Simulation summary

| Formula | Symmetry | System | Method | Remark | Result |
|---|---|---|---|---|---|
| Ru(C₂H₄NO₂)(H₂O)₄⁺ (aq) | - | octahedral, singlet, ligand bound by 1 amine N and 1 carboxyl O; ligand, in any protonation state: glycinate | B3LYP-D4/C-PCM with no outer waters | - | d(Ru–O_carboxyl) 2.077 angstrom; r(Ru–N_amine) 2.088 angstrom; shortest bond distance between ruthenium and an aqua ligand 2.144 angstrom; longest Ru–OH2 bond length 2.192 angstrom |
| SiHMe3 adsorbed on Si(100)-(2×1), with one OH and one H on each dimer, and every OH on the same side of the row | - | non-dissociative adsorption, θ = 0.85 nm⁻² | HSE06-D3//r2SCAN+rVV10 | not checked against measurements | adsorption energy, defined as E(adsorbate/surface) − E(surface) − E(free adsorbate) -0.44 eV |
| A7 P | R-3m | r2SCAN structure | GGA-PBEsol | without dispersion, so weakly bound layers or chains may lie too far apart | ballistic conductance per unit area across the (0001) plane 0.243 ×10¹⁵ S/m²; ballistic conductance per unit area across the (10-10) plane 0.256 ×10¹⁵ S/m²; ballistic conductance per unit area across the (11-20) plane 0.260 ×10¹⁵ S/m²; ballistic conductance per unit area across the (10-11) plane 0.259 ×10¹⁵ S/m² |
| gas-phase ion-pair formation e⁻ + Me2C=CH2 → CH3C(CH)CH3⁺ (rearranged) + H⁻ + e⁻ | - | parent molecule: isobutene | ωB97M-V//ωB97X-D3(BJ) | not checked against measurements | thermodynamic threshold energy at 0 K 10.96 eV |
| bare W(110) | - | bis(cyclopentadienyl)dihydridomolybdenum adsorbed on a full inhibitor layer of aniline (bound by aniline → C6H6N* + ½ H2; 2.0 per nm²), less one molecule per cell,, 1.48 nm² cell | transition-state theory on optB88-vdW//r2SCAN+rVV10 | not checked against measurements; with estimated vibrations | molecular desorption activation energy from the local Arrhenius slope at 250 °C 4.04 eV; log10 of the molecular desorption rate constant in s⁻¹ at 150 °C -30.3; log10 of the molecular desorption rate constant in s⁻¹ at 250 °C -21.0; log10 of the molecular desorption rate constant in s⁻¹ at 350 °C -14.8 |
| beta-Ga2O3 | C2/m | Ni on Ga's site, on the Ga site with 6 O neighbours at a mean 2.00 Å, net spin 1 μB at charge 0 and 2 μB at charge -1 | HISS | a lower electronic state was found; such values missed their lab check | vertical emission energy for radiative electron capture at charge state 0 1.99 eV; vertical photoionization energy for electron emission from charge state -1 4.59 eV |
| reaction CCHCHC* → CHCHC* + C* on Mo/Si-terminated tetragonal MoSi2(110) | - | - | RPBE//rev-vdW-DF2 | the surface itself rearranges; a much lower path may exist | activation energy from the adsorbed reactant 1.91 eV |
| antipolar orthorhombic (Pbca) ZrO2 with Si on 12.5% of the cation sites, with the dopants filling adjacent cation planes in turn, normal to the polar phase's a axis | - | no external stress, supercell composition Zr₂₈Si₄O₆₄ | r2SCAN+rVV10 | not checked against measurements | smallest pseudocubic lattice constant 5.017 angstrom; intermediate pseudo-cubic cell parameter 5.087 angstrom; longest pseudocubic axis 5.153 angstrom |